In/Ta co-substituted Pca2₁ ZrO$_{2}$ (In on 3.12% of cation sites, Ta on 3.12% of cation sites), stress-free, one quasi-random Zr30InTaO64 cell, single domain, axis 1 the long one and 3 along the polarization as counted from fluorite by r2SCAN meta-GGA (remark: not checked against measurements) => C44 85 GPa, C55 81 GPa, C66 119 GPa